DFT results

## interstitial O solute at the asymmetric 52.2° Σ75 (3 -4 0)/(2 -11 10) boundary in fcc Cu, site ranked 50 of 96 by stability with a machine-learned interatomic potential (1 = most stable), 1.04 solute atoms/nm²
PBEsol results
remark: not checked against measurements
solute segregation energy with respect to the most stable solute site in bulk Cu (negative for attraction): -0.81 eV